DFT results

| Compound | Space group | Case | Functional | Remark | Result |
|---|---|---|---|---|---|
| galena (PbS) | Fm-3m | Ga on Pb's site | r2SCAN+rVV10 | - | Bader charge of the Ga atom (defect charge +1) 1.32 e; Bader charge of the Ga atom (defect charge -1) 0.59 e |
| GaN(0001), with three F for every four top Ga atoms | - | top Ga atom (originally bonded to 3 N and 3 F) carrying 2 OCH3 (the surface has 2 F fewer), 1.40 nm² cell | r2SCAN+rVV10 | the polar slab has an unscreened field | Bader charge of the Ga atom 1.86 e; total Bader charge of the ligands -1.22 e; outward displacement of the Ga atom -0.04 Å; length of the Ga atom's shortest bond to the surface 1.97 Å; number of the Ga atom's remaining bonds to the surface 4 |